| Crystal | Case | Theory | Remark | Result |
|---|---|---|---|---|
| amorphous HfO2 with 6.7 OH per nm², then modified (added HCl: 5.0 per nm²) | recoil ejection of HfCl2 from the surface, kick along the outward normal to the group HfCl2 as a whole, which has 4 Hf-O and 1 Hf-Cl bonds to the surface and whose Hf lies 1.85 Å below the highest atom, 1.19 nm² cell at 0 K | HSE06 on r2SCAN geometries | not checked against measurements; a learned potential made the glass | frozen-geometry removal energy E_rem of neutral HfCl2 15.96 eV |
| initially clean Al(110) with 4.4 Br atoms added per nm² | recoil ejection of Br from the surface, kick along the outward normal to the Br atom, which has 1 Br-Al bond to the surface and is outermost, 0.90 nm² cell at 0 K | PBEsol on r2SCAN geometries | the same calculation in r2SCAN missed its lab check on differences between elements' cohesive energies | frozen-geometry removal energy E_rem of neutral Br 3.37 eV |